crystal	case	method	remark	result
the reaction CH3NCH* → CH3N* + CH* on Si/Ti-terminated Ti5Si3(0001)	-	optB88-vdW//rev-vdW-DF2	the same calculation in rev-vdW-DF2 missed its lab check; the program warned about an electronic state	activation barrier from the adsorbed reactant 1.05 eV
*Al(CH<sub>2</sub>CHCH<sub>2</sub>)I<sub>2</sub> → *Al(CH<sub>2</sub>CHCH<sub>2</sub>)I + *I on Ni<sub>2</sub>Al<sub>3</sub>(10-11) (Al-terminated)	-	r2SCAN+rVV10//rev-vdW-DF2	the same calculation in rev-vdW-DF2 missed its lab check	activation barrier from the adsorbed reactant 0.44 eV; energy of the transition state relative to the gas-phase reactant -2.94 eV
reaction Al(N(CH3)2)3* → Al(N(CH3)2)2* + N(CH3)2* on Al-terminated RuAl(100) precovered with 1.9 tmm per nm²	1.61 nm² cell, tmm: trimethylenemethane	optB88-vdW//rev-vdW-DF2	the same calculation in rev-vdW-DF2 missed its lab check on clean surfaces' barriers	activation barrier from the adsorbed reactant 0.69 eV; energy of the transition state relative to the gas-phase reactant -1.76 eV; energy of the transition state less that on the clean surface, both relative to the gas 0.51 eV
the reaction SiClI* → SiCl* + I* on Ni/Si-terminated NiSi(010) (axes b < a < c)	-	rev-vdW-DF2	this method missed its lab check	activation barrier from the adsorbed reactant 0.21 eV
CHCC(ads) → CH(ads) + C2(ads) on Al/Cu-terminated θ CuAl<sub>2</sub>(101)	-	rev-vdW-DF2	this method missed its lab check; the surface itself rearranges	activation barrier from the adsorbed reactant 1.42 eV
loss of one H atom from adsorbed HfHF to the Hf/N-terminated HfN(100) surface, leaving HfF* and H*	-	RPBE//rev-vdW-DF2	-	activation barrier from the adsorbed reactant 1.33 eV
step CH<sub>3</sub>OH* → CH<sub>3</sub>O* + H* on DMBD-precovered Ru(10-15) (1.2 DMBD/nm²)	1.69 nm² cell, dmbd: 2,3-dimethylbutadiene	RPBE//rev-vdW-DF2	-	activation barrier from the adsorbed reactant 0.62 eV; reverse activation barrier from the separately adsorbed products 1.51 eV
SiH<sub>2</sub>Cl<sub>2</sub>(ads) → SiHCl<sub>2</sub>(ads) + H(ads) on C54 TiSi<sub>2</sub>(111) (Si termination, CH<sub>3</sub>CH(CH<sub>3</sub>)O precoverage 4.4 nm⁻²)	1.36 nm² surface supercell	rev-vdW-DF2	this method missed its lab check on clean surfaces' barriers; the surface itself rearranges; the layer rearranges into a lower form than its reference; an adsorbed state may be short-lived; the layer has a lower arrangement that the search missed; counts from the reactant's rearranged layer; the top may be too high, as its layer is in a higher form than the reactant's; the search may have missed a lower arrangement of the layer; getting through the layer probably has a higher barrier	activation barrier from the adsorbed reactant 1.14 eV